First-principles data

| crystal | symmetry | method | mean distance from the Zn site to its 6 nearest neighbours [Å] |
|---|---|---|---|
| Zn6SSeTe4 | No. 8 | HSE06 hybrid DFT | 2.962 |
| Cd3Zn3S4Se2 | No. 12 | HSE06 hybrid DFT | 2.661 |
| ZnPb4Te2Se3 | Cm | HSE06 hybrid DFT | 3.022 |
| Zn4SSeTe2 | No. 12 | r2SCAN meta-GGA | 2.741 |
| In4ZnS3 | P2/c | r2SCAN meta-GGA | 2.780 |
| Zn5HgO6 | No. 12 | r2SCAN meta-GGA | 2.171 |
| SrZn2YTe4 | No. 10 | r2SCAN meta-GGA | 3.018 |
| Zn7S2Se2Te3 | No. 12 | r2SCAN meta-GGA | 2.741 |
| ZnSbSe2I | C2/m | HSE06 hybrid DFT | 2.748 |
| Pb5ZnSe6 | No. 12 | HSE06 hybrid DFT | 2.785 |
| ZnWSe4 | P2/c | GGA-PBEsol | 2.623 |
| Zn2Pb4I11Br | Pm | rVV10 | 3.206 |